| Compound | System | Theory | Remark | Result |
|---|---|---|---|---|
| threefold-coordinated C adatom atop a second-layer C, bonded to three Si and carrying a dangling bond, near the SiO₂/4H-SiC interface on the polar faces | 0.5 Å into the amorphous SiO2 from interface 1, the Si face, (0001), of 4H-SiC against SiO2, total charge 0, reaction: C• + HF → C-F + H | hybrid DFT (HSE06) | one path at one site in one model; a route with other bond changes is lower; the released atom ends up bonded, not free; an end point may not be fully relaxed; the climb out of an intermediate well exceeds this barrier; more than one step, with one saddle converged; not checked against measurements | reverse reaction barrier 1.99 eV |
| second intermediate in the aqueous cleavage of the Ge-Ge bond of GeH(GeH3)(OH)-GeH3 (a cluster model of germanium) by water (helped by NH3) | 3 further explicit waters, etchant at 1 mol/L, associative path; at this point: with the bond broken and a new group on the center | B3LYP-D4/C-PCM | - | distance between the central Ge and the leaving Ge 4.312 angstrom |